formula, space group, case, expt., method, remark, result
BeRbI3, C2/m, "neutral iodine monovacancy (3-fold site), supercell of 30 atoms", -, DFT-PBEsol, -, cell spin magnetic moment 1 Bohr magnetons; maximum spin magnetic moment on a single atom 0.206 Bohr magnetons
Zn4CdMgS2Se4, P1, -, -, hybrid DFT (HSE06), -, elastic Debye temperature θ_D 273.6 K
PdSc3Ge3, C2/m, "(1 0 0)-oriented surface, t_film = 9.5 Å", -, HISS, -, density of states N(E) averaged over approximately E_F ± 0.2 eV 0.445 states/eV per atom
Ga4Cu3ZnEu2, Cm, -, -, hybrid DFT (HSE06), -, magnetic moment 1.44 Bohr magnetons per atom
WZrPdSe6, -, "arsenic at the selenium position (site 4 of 6) in a sheet, 1 out of 18", -, DFT-PBEsol, -, density of states N(E) averaged over approximately E_F ± 0.4 eV 0.286 states/eV per atom
Sr2CN2F2, P-3m1, "(11-20) surface, 8.0 Å film", -, GAM, doubtful: it includes the strain energy of another functional's geometry, surface energy 0.56 J/m^2
V2GaC, P63/mmc, "Hf substituting for Ga, 1 in 8", -, HISS, -, density of states N(E) averaged over approximately E_F ± 0.4 eV 0.371 states/eV per atom
Sn6InCu3Au2, P-3m1, "neutral copper on the tin site (site 1 of 3), supercell of 36 atoms", -, r²SCAN+SOC, -, density of states N(E) averaged over approximately E_F ± 0.4 eV 0.365 states/eV per atom
RuNiCu2, R3m, "(11-20) surface, 6.4 Å film", -, DFT-PBEsol, -, E_vac − E_F 4.64 eV
SnSrF6, Fm-3m, "(0 0 1)-oriented surface, t_film = 17.5 Å", -, r²SCAN+D3(BJ), -, ionisation energy 9.52 eV
Ca2MnO4 (dicalcium manganate), Pbam, "(0 1 0)-oriented surface, t_film = 9.2 Å", -, hybrid DFT (HSE06), -, maximum spin magnetic moment on a single atom 2.809 Bohr magnetons
VZr2Te6, -, "neutral tellurium monovacancy (next to 3 Zr) in a sheet, supercell of 27 atoms", -, DFT-PBEsol, doubtful, cell spin magnetic moment 5.236 Bohr magnetons
BiInCs2I6, R-3, "(10-10)-oriented surface, t_film = 10.2 Å", -, DFT (LDA), -, computed lowest direct band-gap energy E_dir 1.170 eV
MgNi2Pd2Ag4, Immm, -, -, DFT (r2SCAN), "doubtful: a missing or small moment may come from starting with too little spin, or none", formation energy from the elements 0.00 eV atom⁻¹
ordered Al1.5In0.5O3, C2/m, -, -, DFT-PBEsol, -, polycrystalline transverse sound velocity 3.869 km s⁻¹; elastic Debye temperature θ_D 601.3 K
V2Sc2O7, C2/m, -, -, DFT (r2SCAN), -, volume per atom 12.7 Å³ per atom
LiH2OCl, Pmma, "fluorine at the oxygen position, 1 out of 8", -, SevenNet-l3i5 (machine-learned potential), doubtful: the cell's symmetry or starting geometry may have kept it from a lower structure, energy of substitution 1.56 eV
ordered Ga0.75Al0.25Sb, I222, "magnesium at the gallium position (site 2 of 2), 1 out of 9", -, DFT (r2SCAN), -, unit cell dimension a 3.153 Å; length of lattice vector b 7.722 Å; lattice constant c 15.50 Å; mean dopant–neighbour distance over the 6 closest atoms 3.055 Å; ΔV_atom/V_atom 0.556 %
Ga5In3Se6S2, Pm, "aluminum at the gallium position (site 4 of 5), 1 out of 10", -, r²SCAN+D3(BJ)-ATM, -, energy of substitution -0.45 eV
AgNiSc2, P4/mmm, -, -, DFT-PBEsol, -, bulk modulus B_0 102 GPa
LiLuF4 (LLF), I41/a, "(1 0 1)-oriented surface, t_film = 9.2 Å", "bulk LiLuF4 (scheelite, I41/a): band gap 11.0 eV", hybrid DFT (HSE06), -, computed lowest direct band-gap energy E_dir 8.459 eV
cubic cesium manganese chloride, -, "strontium at the manganese position, 1 out of 8", -, DFT-PBEsol, -, cell spin magnetic moment 5 Bohr magnetons; maximum spin magnetic moment on a single atom 4.364 Bohr magnetons
Co-åkermanite (CoCa2Si2O7), -, "yttrium at the calcium position, 1 out of 8", -, DFT (r2SCAN), -, cell spin magnetic moment 11 Bohr magnetons; maximum spin magnetic moment on a single atom 2.378 Bohr magnetons
AlB2P2As, -, "(100) film, about 9 Å thick (on the ordered crystal's own axes), with Sb for the outermost As", -, DFT (r2SCAN), -, density of states N(E) averaged over approximately E_F ± 0.2 eV 0.133 states/eV per atom
rock-salt GaN, Fm-3m, "Co substituting for Ga, 6.25% Co", -, DFT (r2SCAN), -, unit cell dimension a 4.202 Å; mean dopant–neighbour distance over the 6 closest atoms 2.059 Å; ΔV_atom/V_atom -1.027 %
As2SSe2, R-3m, "2D sheet, number of layers: 3", -, HSE06+D3, -, ⟨d_NN⟩ 2.601 Å; thickness d from the bottommost to the topmost atom 24.69 Å; average interlayer spacing 9.257 Å
Au2Y, I4/mmm, "(0 0 1)-oriented surface, t_film = 17.9 Å", -, DFT (r2SCAN), -, ⟨d_NN⟩ 2.995 Å; film thickness measured between the outermost atomic centers 16.46 Å; separation of the closest pair of atoms 2.981 Å
Sr2ScPd7P3, I-4m2, "Ba substituting for Sr, 1 in 4", -, DFT (r2SCAN), -, unit cell dimension a 4.184 Å; lattice constant c 26.94 Å; mean dopant–neighbour distance over the 15 closest atoms 3.254 Å; ΔV_atom/V_atom 1.493 %
YbBr2 (ytterbium(II) bromide), Pbcn, -, -, DFT-PBEsol, -, computed lowest direct band-gap energy E_dir 0.602 eV
VTiO3, R32, "neutral vanadium monovacancy, supercell of 40 atoms", -, DFT (r2SCAN), not the ground state, "avg. 1NN radial relaxation around the defect (+ outward, − inward) 0.124 Å; maximum change in position of a host atom 0.179 Å"
Sn2Si7C, R3m, "nitrogen at the carbon position, 1 out of 4", -, DFT (r2SCAN), -, density of states N(E) averaged over approximately E_F ± 0.4 eV 0.130 states/eV per atom
Co2NiSe4, I41/amd, "phosphorus at the selenium position, 1 out of 16", -, DFT (r2SCAN), -, unit cell dimension a 6.924 Å; lattice constant c 9.780 Å; mean dopant–neighbour distance over the 4 closest atoms 2.235 Å; ΔV_atom/V_atom -1.133 %